{"formula": "polar orthorhombic HfO2", "sg": "Pca21", "case": "point defect Si_O, site 4a: 0.13 0.43 0.36", "xc": "r2SCAN with HSE06 band edges", "remark": "further charges may be stable", "number of unpaired spins in charge state +4": 0.00, "number of unpaired spins in charge state +2": 0.00, "number of unpaired spins in charge state +1": 1, "number of unpaired spins in charge state 0": 0.00, "number of unpaired spins in charge state -2": 0.00}
{"formula": "beta-NaFeO2-type MgSiN2", "case": "point defect O_N, site 4a: 0.05 0.6 0.36", "xc": "r2SCAN with HSE06 band edges", "number of unpaired spins in charge state +1": 0.00, "number of unpaired spins in charge state 0": 1, "number of unpaired spins in charge state -1": 0.00}
{"formula": "AgIr(SO4)2", "sg": "C2/m", "case": "interstitial Ir", "xc": "r2SCAN with HSE06 band edges", "remark": "further charges may be stable", "number of unpaired spins in charge state +3": 0.00, "number of unpaired spins in charge state +2": 1, "number of unpaired spins in charge state 0": 1, "number of unpaired spins in charge state -1": 0.00}
{"formula": "Ga3O3(PO4)", "sg": "R3m", "case": "point defect N_O, site 3a: 0 0 0.82", "xc": "r2SCAN with HSE06 band edges", "number of unpaired spins in charge state +1": 2, "number of unpaired spins in charge state 0": 1, "number of unpaired spins in charge state -1": 0.00}